BaMg₂Ag₂Ga₂ (space group R3̄m); r2SCAN; calculated electronic band gap 0.00 eV
BaLaAuTeS₂ (space group Cmcm); HSE06; calculated electronic band gap 1.70 eV
Rb₂LiCaBr₅ (space group Cmc2₁); HSE06; calculated electronic band gap 5.59 eV
La6RhCl11 (space group C2/m); HSE06; calculated electronic band gap 1.30 eV